Simulation summary

Crystal & Symmetry & Case & Functional & Remark & Result \\
\hline
monoclinic BiInO4 & P2/c & neutral oxygen vacancy defect (next to 2 Bi and 1 In), 24-site supercell & DFT-PBEsol & doubtful & theoretical widest gap near the Fermi level 0.732 eV \\
monoclinic Mg3Se2Te & Cc & substitutional arsenic on the tellurium site, 1 of 8 replaced & DFT-r2SCAN & - & substitution energy 2.1 eV \\
monoclinic CdO4Rb2Zn2(110) surface & C2/m & 13.1 Å thick film & DFT-PBEsol & doubtful: the reference from which the result counts may be unsound & surface energy 0.5 J/m² \\
orthorhombic CaGe2O5 & - & substitutional niobium on the germanium site (6-fold site), 1 of 8 replaced & r2SCAN+D3(BJ) & - & net spin moment of the cell 1 μB; largest spin moment on one atom 0.519 μB \\
Pd2SnTe3Se3 & Cm & neutral H interstitial, 27-atom cell & DFT (LDA) & - & density of states within about 0.4 eV of the Fermi level 0.444 states/eV per atom \\
monoclinic Ge7Si & Pm & neutral germanium vacancy defect (site 4 of 7), in the silicon-rich limit, using a cell of 32 atoms & DFT-r2SCAN & - & defect formation energy 2.9 eV \\
monoclinic In2SSeTe & Cm & 2D sheet, 1 layer thick & rev-vdW-DF2 & doubtful: it includes the strain energy of another functional's geometry & energy of formation -0.4 eV per atom \\
orthorhombic As2FeHf5Zr & Amm2 & - & DFT-PBEsol & - & longitudinal speed of sound in a polycrystal 4.576 km/s; transverse speed of sound in a polycrystal 2.578 km/s; elastic Debye temperature 324.3 K \\